With r²SCAN+rVV10, we obtain for Cr-doped antipolar orthorhombic Pbca HfO2 with 12.5% Cr on the cation sites and 3.12% charge-compensating O vacancies on the O sites (zero stress, one Hf28Cr4O62 special quasirandom structure (SQS)) an average effective coordination number of Cr of 5.7, a mean bond length of chromium atoms of 2.027 Å, an average effective coordination number of Hf of 6.6, a mean bond length of hafnium atoms of 2.122 Å, an average effective coordination number of O of 3.4 and a mean bond length of oxygen atoms of 2.111 Å.